HSE06//r²SCAN+rVV10 predicts that fluorinated α-Al2O3(0001), with 15.3 bridging F per nm², after replacing 1.5 O per nm² by 2 F each (1.37 nm² cell) (remark: a rebuilt layer, which a real surface needn't reach) has a surface-modification-induced change in vacuum level relative to the electrostatic potential at the slab center of 0.96 eV.
HSE06//r²SCAN+rVV10 predicts that initially bare monoclinic HfO2(-111), after replacing 0.8 O per nm² by 2 Cl each (1.31 nm² cell) has a surface-modification-induced change in vacuum level relative to the electrostatic potential at the slab center of 0.34 eV.
HSE06//r²SCAN+rVV10 predicts that Si(100) 2×1 with both atoms of every dimer bearing one Cl, and F in place of 0.8 Cl per nm² (A = 1.18 nm² per surface cell) (remark: r2SCAN+rVV10 missed its lab check on level shifts) has a surface-modification-induced change in vacuum level relative to the electrostatic potential at the slab center of 0.06 eV.
RPBE//r²SCAN+rVV10 gives α-cristobalite SiO2(101) with 4.9 single silanols per nm², after replacing 3.7 OH per nm² by F (1.63 nm² cell) a surface-modification-induced change in vacuum level relative to the electrostatic potential at the slab center of 0.65 eV.